NiSi₂, (111) surface slab, about 12 Å thick, with Ti for the outermost Si by GGA-PBE => E_vac − EF 3.35 eV
dhcp Pd, (10-10) surface plane, 7.1 Å film by GGA-PBEsol => E_vac − EF 5.36 eV; vs experimental value: Pd (Fm-3m): work function 4.99 eV (value at 0 K, vacuum thermionic emission)